DFT results

compound  space group  system  method  mean electron effective mass [m_e]  observed
Ga3PAs2  P3m1  ε_[1-100] = -2%, uniaxial  optB88-vdW  0.07  -
LiInO2  I41/amd  -  rSCAN  0.31  -
TiMg2SiO6  R3  +0.8% (10-10) biaxial strain  PBE  2.10  -
SnZrMg2O6  P4/mmm  -  PBEsol  0.27  -
open-framework Si (Si24)  -  at 2 GPa  PBE  0.28  Si (phase not stated) at ambient pressure: electron mass 0.19 m_e (lowest value of the anisotropic mass)
SnHfO4  Pmn2_1  at 2 GPa  PBE  0.36  -
SnZrPb2O6  Amm2  -3% (100) biaxial strain  LDA  0.44  -
strontiofluorite (SrF2)  -  -  PBE+D3(BJ)  0.50  -